Simulation summary

cubic Laves phase NbCo2, molybdenum on the niobium site (Mo(Nb)), 1-in-8 replacement
functional: r2SCAN meta-GGA
lattice parameter along the a axis: 6.658 Å
mean dopant-site bond length (CN = 16): 2.769 Å
change in average atomic volume: -0.558 %

YbHg2 [P6/mmm]
functional: r2SCAN meta-GGA
lattice parameter along the a axis: 4.903 Å

ordered Ti5Ge1.5Si1.5 [P-62m], nickel on the silicon site (Ni(Si)), 1-in-6 replacement
functional: r2SCAN meta-GGA
lattice parameter along the a axis: 7.481 Å
c-axis lattice parameter: 5.163 Å
mean dopant-site bond length (CN = 11): 2.709 Å
change in average atomic volume: -0.349 %

AgCu5 [P4/mmm]
functional: r2SCAN meta-GGA
lattice parameter along the a axis: 2.675 Å
c-axis lattice parameter: 10.46 Å
density: 9.449 g cm⁻³
average nearest-neighbor distance ⟨dNN⟩: 2.525 Å
average distance from Ag to its 12 nearest neighbors: 2.713 Å